| Compound | Symmetry | Theory | Remark | net spin moment [μ_B/atom] |
|---|---|---|---|---|
| V6MnGa | R-3m | r2SCAN meta-GGA | - | 0.00 |
| tetragonal TiRh | - | r2SCAN meta-GGA | the magnetic order is undecided | 0.00 |
| half-Heusler GdNiBi | - | DFT (PBEsol) | - | 0.00 |
| La16 Os1 Pd15 Sb32 | I$\bar{4}$2m | r²SCAN+rVV10 | - | 0.00 |
| LaPt2Al3 | C2/m | r2SCAN meta-GGA | - | 0.00 |
| Pa1 Sc1 Tc2 | Fm$\bar{3}$m | r2SCAN meta-GGA | - | 0.00 |
| H1 Na2 O5 P1 Zn1 | P2$_1$/c | r2SCAN meta-GGA | - | 0.00 |
| Gd4Co3Ga16 | P4/mmm | r2SCAN meta-GGA | - | 0.00 |
| Ir4 Mg3 U1 | P4/mmm | r2SCAN meta-GGA | - | 0.07 |
| As2 Co2 O5 | P$\bar{1}$ | r²SCAN+U | the magnetic order is undecided | 0.33 |
| Mn2Co2GaGe | Pmc21 | r2SCAN meta-GGA | the magnetic order is undecided | 1.49 |
| CrSnSe3 | R-3 | r²SCAN+rVV10 | - | 0.60 |